Computed values

Task: estimate the r²SCAN result for melilite-type Sr2ZnGe2O7.
Answer: shear modulus 38 GPa and Young's modulus 100 GPa

Task: estimate the DFT-LDA result for Pd8Sn2As (No. 123).
Answer: shear modulus 58 GPa and Young's modulus 158 GPa